r2SCAN run on Bi5Sb2O12 (C2/m, No. 12) finished: antimony electric field gradient (Vzz) = 9.86 ×10²¹ V/m², Sb quadrupolar asymmetry parameter ηQ = 0.77, Sb NQCC (absolute value) = 129 MHz, Sb NQR frequency ν_NQR (highest line) = 35.6 MHz
HSE06 run on CsAgUTe3 (Cmcm, No. 63) finished: calculated bandgap energy = 1.5 eV
r2SCAN+rVV10 run on ordered CsMg0.5Zn0.5Sb (Ibam, No. 72) finished: Mg NQCC (absolute value) = 1.79 MHz, Mg NQR frequency ν_NQR (highest line) = 0.490 MHz, zinc electric field gradient (Vzz) = 0.54 ×10²¹ V/m², Zn quadrupolar asymmetry parameter ηQ = 0.65, Zn NQCC (absolute value) = 1.59 MHz, Zn NQR frequency ν_NQR (highest line) = 0.445 MHz
r2SCAN run on ordered GeSe0.2S0.8 (C2/m, No. 12) finished: number of electrons in occupied 4s states per Ge atom = 1.9, Ge 4s-band center vs. EF (occupied states) = -7.70 eV, number of electrons in occupied 4p states per Ge atom = 1.8, number of electrons in occupied 4p states per Se atom = 4.4, Se 4p-band center vs. EF (occupied states) = -4.20 eV, number of electrons in occupied 3p states per S atom = 4.5
r2SCAN run on Co5Pt (Cmmm, No. 65) finished: N_3d(EF) of Co in states/(eV·Co atom) = 0.64, N_5d(EF) of Pt in states/(eV·Pt atom) = 0.31
r2SCAN+U shifted to the HSE06 gap run on TlBaUBr6 (P-31c, No. 163) finished: ordinary-ray index of refraction at a wavelength of 589 nm = 1.89, refractive index at 589 nm for light polarized along c = 1.85
r2SCAN+rVV10 run on Ca2AuBi (Fm-3m, No. 225) finished: mean atomic volume = 27 Å³/atom
r2SCAN+rVV10 run on NaTlCaBr4 (Imma, No. 74) finished: electron mass parallel to the c-axis = 0.59 mₑ, me* along a = 0.72 mₑ, me*[010] = 1.8 mₑ